monoclinic Al$_3$GaAs$_2$Sb$_2$ in No. 6; AM05; enthalpy of formation: -0.2 eV per atom
osmium diantimonide (OsSb$_2$), (100)-cut slab, thickness of about 9 Å, with substitution of the outermost Sb by Bi; HSEsol; calculated electronic band gap: 0.0 eV
orthorhombic chromium iron telluride CrFeTe$_2$(010) in No. 44, 11.4 Å thick film; PBE; mean NN distance: 2.612 angstrom; slab thickness between the outermost nuclei: 11.34 angstrom; closest atom–atom distance: 2.381 angstrom
MgZnI4 in P2/m, sheet, 2 layers; PBE+D3(BJ); calculated minimum direct band gap: 2.251 eV